Computed values

BiCoO4 in Imma by r²SCAN+U → crystal density 6.94 g/cc, formation energy with respect to competing phases 147 meV/atom
LaPd2As2 in P4/mmm by r²SCAN → crystal density 8.39 g/cc, formation energy with respect to competing phases 69 meV/atom, E_coh 4.52 eV/atom, density of states at the Fermi energy 0.32 per eV per atom
ScNaBr4 in C2/c by r²SCAN → crystal density 3.31 g/cc, E_coh 3.59 eV/atom
Mn2VF6 in P42/mnm by r²SCAN+U → crystal density 3.91 g/cc, formation energy with respect to competing phases 2 meV/atom
Re2C in P6_3/mmc by r²SCAN → crystal density 18.48 g/cc, E_coh 7.65 eV/atom, density of states at the Fermi energy 0.239 per eV per atom
V2O5 (divanadium pentoxide) in Cm, spin-paired calculation by r²SCAN → crystal density 3.04 g/cc, E_coh 5.73 eV/atom [measured: V2O5 (Pmmn): density 3.4 g/cm³ (given as relative density), cohesive energy 5.6292 eV per atom (0 K)]
YFeI in P-3m1 by r²SCAN+rVV10 → crystal density 5.71 g/cc, E_coh 4.27 eV/atom, density of states at the Fermi energy 0.35 per eV per atom
Li5NiSb2 in Pmmn by r²SCAN → crystal density 3.82 g/cc, formation energy with respect to competing phases 103 meV/atom, E_coh 2.74 eV/atom, density of states at the Fermi energy 0.24 per eV per atom